We ran HSE06 on r2SCAN geometries on an O atom (bonded to 2 In and 2 Zn; 3.51 Å from the defect) at interstitial H (charge -1; as a hydroxyl; nearest metals Zn at 2.4 Å, Zn at 2.6 Å, Ga at 2.7 Å, In at 2.8 Å and In at 2.8 Å) in amorphous indium gallium zinc oxide with an atomic ratio of In:Ga:Zn = 4:2:3 (remark: such values missed their lab check; a learned potential made the glass; metals trap two of the electrons, and in HSE06 such forms are almost never as stable as charge +1) and found that its quadrupole coupling C_Q of ¹⁷O is 1.65 MHz.

When the reaction Ru(EtCp)2 → C14H17Ru* + H* (dissociative adsorption) on ruthenium (0001) surface with a quarter monolayer of oxygen adsorbed at hcp sites in a (2×2) pattern (1.01 nm² supercell) is calculated with rev-vdW-DF2//r2SCAN+rVV10 (remark: r2SCAN+rVV10 missed its lab check on barriers), the activation barrier (from the adsorbed state) is 0.99 eV, the transition-state energy (relative to the separated reactants) is -0.26 eV, the reverse barrier is 0.19 eV and the overall barrier (largest rise from any state to a later one) is 0.99 eV.

When a free-standing (011) slab of polar orthorhombic (Pca21) HfO$_{2}$ with 8 cation layers (c-axis polarization, per 37 Å² cell: 1 extra Cl⁻ on the positive side, 1 extra H⁺ on the negative side) is calculated with r2SCAN on r2SCAN+rVV10 geometries (remark: not checked against measurements; sensitive to the arrangement of H), the vacuum level at the polarization's positive face minus that at its negative face is 2.74 eV.

When the gas-phase electron-impact dissociative ionization RuS$_{2}$ + e⁻ → S⁺ + RuS + 2e⁻ is calculated with ωB97M-V//ωB97X-D3(BJ) (remark: not checked against measurements; a ground state's spin is unsure), the thermochemical threshold energy at 0 K is 13.78 eV.

When gas-phase silyl group transfer between GaF$_{3}$ and Si$_{2}$H$_{6}$ producing Ga(SiH$_{3}$)F$_{2}$ and SiH$_{3}$F is calculated with PBE0-D3(BJ)//ωB97X-D3(BJ) (remark: not checked against measurements), the activation enthalpy at 298 K (from separated reactants, singlet path) is 26.1 kJ/mol.

We ran r2SCAN with HSE06 band edges on gold at an interstitial site in MgO (growth conditions chosen to minimise the dopant's formation energy, Au chemical potential 0 eV referenced to the element) (remark: a lower state may be missing; an unsure finite-size correction; not checked against measurements) and found that its formation energy with Fermi level at valence band top (charge +3) is 5.42 eV and its formation energy with Fermi level at valence band top (charge +2) is 6.25 eV.

When bis(ethylcyclopentadienyl)ruthenium adsorbed on a full inhibitor layer of aniline (bound by aniline + OH* → C6H6N* + H2O; 4.5 per nm²), less one molecule per cell, on non-crystalline Al$_{2}$O$_{3}$ with 7.2 surface OH groups per square nanometer (cell footprint 1.11 nm², gas pressure set to 10 Pa) is calculated with transition-state theory on HSE06-D3(BJ)//r2SCAN+rVV10 (remark: not checked against measurements; crowded by its periodic images; one patch of a glass that a learned potential made; the slab has a lower form; with estimated vibrations), the log10 of the equilibrium fractional coverage by the intact molecule, ignoring reactions (250 °C) is -7.5.

We ran ωB97M-V/SMD//B3LYP-D4 on aqueous Zr–N bond cleavage by HF and H$_{3}$O⁺ in the Zr(OH)$_{3}$-NHZr(OH)$_{3}$ cluster model of an oxidized zirconium nitride surface (microsolvated by 3 additional H2O, c(preassociated etchant) = 1 mol/L, entering ligand first adds to the metal center) (remark: this method missed its lab check; no saddle was found, so a constrained structure stands in for it; includes the metal's uptake of water; the metal may hold too few waters; forms with a further bridge, which can be much lower, were left out) and found that its Gibbs energy of the second transition state relative to the separated reactants (Zr-N breaks, 25 °C) is -169.2 kJ/mol.